{"compound": "TaCu4Au5", "space_group": "P4/mmm", "method": "r2SCAN", "colour parameter L*": 83, "CIELAB a* (+ red, − green)": 1, "yellowness (b*)": 7, "CIE 1976 a,b chroma": 7}
{"compound": "cubic Ca₄Li₃KCl₁₂", "space_group": "Im3̄, no. 204", "method": "r2SCAN+rVV10", "average Bader charge of K [e]": 0.89, "average Bader charge of Li [e]": 0.92, "average Bader charge of Ca [e]": 1.60, "average Bader charge of Cl [e]": -0.84}
{"compound": "cubic InRuCoTa", "space_group": "F4̄3m, no. 216", "method": "r2SCAN", "Drude plasma energy ħΩ_p [eV]": 2.87, "root mean square (RMS) electron velocity on the Fermi surface [×10⁵ m/s]": 3.57, "λ × ρ_0 [×10⁻¹⁶ Ω m²]": 23.4}
{"compound": "tetragonal Rh₄Mn₃Ge", "space_group": "I4/mmm, no. 139", "method": "r2SCAN", "bulk elastic modulus [GPa]": 185}